Simulation summary

With revPBE, we obtain for Mn₂FeCo (#123) (uniaxially strained by -1% along [001]) a net moment of 1.78 μB per atom.

Calculations on ScCoO₃ (#194) (under 3 GPa pressure) with DFT (PBE) yield a density of states within about 0.2 eV of the Fermi level of 0.495 states/eV per atom, a spin polarisation near the Fermi level of -79.90 % and a largest spin moment on one atom of 1.343 μB.

Calculations on ScInN₂ (#166) (+1% (101̄0) biaxial strain) with DFT (PBEsol) yield a lattice constant a of 3.246 Å, a lattice constant c of 15.72 Å, a density of 6.470 g/cm³, a mean distance to the nearest neighbour of 2.257 Å, a shortest distance from N to its first shell of neighbours of 2.239 Å and a longest distance from N to its first shell of neighbours of 2.342 Å.

Calculations on Tl₃BiSe₃ (#160) with DFT (r2SCAN) yield a density of 7.875 g/cm³, a mean distance to the nearest neighbour of 2.878 Å, a lattice constant a of 9.844 Å, a lattice constant c of 7.983 Å and a mean distance from the Bi site to its 3 nearest neighbours of 2.695 Å.